Simulation summary

compound, space group, method, remark, maximum local moment m_max [μB], magnetisation μ_0M [T], magnitude of the spin polarization at the Fermi level [%], energy of the lowest non-ferromagnetic order relative to the ferromagnetic state [meV per magnetic atom]
Mo7Nb8O32Ta, "Fmmm, no. 69", r²SCAN+U, the magnetic order is undecided, 1.71, 0.06, 0.00, -41